Computed values

| Crystal | Symmetry | System | Method | Remark | Result |
|---|---|---|---|---|---|
| Zr4NiGa | I422 | (100) surface, 10.0 Å film | LDA | - | average DOS within approximately ±0.2 eV of the Fermi level 1.313 states/eV per atom |
| Mo4Cr(110) surface | I4/m | d_slab = 14.6 Å | HISS | - | average DOS within approximately ±0.2 eV of the Fermi level 0.539 states/eV per atom |
| RbO8 | C2/m | (100) surface, 7.0 Å film | r2SCAN | - | average DOS within approximately ±0.2 eV of the Fermi level 0.377 states/eV per atom |
| Pt4Ag(0001) surface | R-3m | d_slab = 11.6 Å | HSE06 | - | average DOS within approximately ±0.2 eV of the Fermi level 0.986 states/eV per atom |
| Pd5NiGeSi2(010) surface | Amm2 | d_slab = 22.5 Å | r2SCAN | - | average DOS within approximately ±0.2 eV of the Fermi level 0.217 states/eV per atom |
| Ta2CN | P-6m2 | - | r2SCAN+rVV10 | - | average DOS within approximately ±0.2 eV of the Fermi level 0.499 states/eV per atom; average Fermi velocity 4.011 10⁵ m/s |
| SrRh2As2 | I4/mmm | (100) surface, 8.1 Å film | LDA | - | average DOS within approximately ±0.2 eV of the Fermi level 0.370 states/eV per atom |
| ordered NbW0.5Mo0.5C2 | P3m1 | - | r2SCAN | - | average DOS within approximately ±0.2 eV of the Fermi level 0.425 states/eV per atom |
| Fe3As | P6_3/mmc | - | HSE03 | - | average DOS within approximately ±0.2 eV of the Fermi level 0.269 states/eV per atom; spin polarization near the Fermi level -22.97 %; highest spin moment of any atom 2.876 Bohr magnetons |
| Ba3CaMg(001) surface | Cmcm | d_slab = 12.5 Å | r2SCAN+SOC | - | average DOS within approximately ±0.2 eV of the Fermi level 1.514 states/eV per atom |
| ZrMoN(100) surface | P4/nmm | d_slab = 6.4 Å | SCAN+rVV10 | - | average DOS within approximately ±0.2 eV of the Fermi level 0.826 states/eV per atom |
| ScPtPdIn(110) surface | F-43m | d_slab = 6.9 Å | BLYP | - | average DOS within approximately ±0.2 eV of the Fermi level 0.611 states/eV per atom |
| CaPd4In2(101) surface | I4/mcm | d_slab = 11.6 Å | r2SCAN | - | average DOS within approximately ±0.2 eV of the Fermi level 0.431 states/eV per atom |
| Mg5Ni | P4/mmm | (110) surface, 6.6 Å film | r2SCAN+rVV10 | doubtful | average DOS within approximately ±0.2 eV of the Fermi level 0.540 states/eV per atom |
| Sc6RuP2(10-10) surface | P-62m | d_slab = 6.2 Å | r2SCAN+rVV10+SOC | - | average DOS within approximately ±0.2 eV of the Fermi level 1.105 states/eV per atom |
| Mn3Al2B2(100) surface | Cmmm | d_slab = 7.1 Å | PBEsol | doubtful | average DOS within approximately ±0.2 eV of the Fermi level 0.634 states/eV per atom; highest spin moment of any atom 3.614 Bohr magnetons |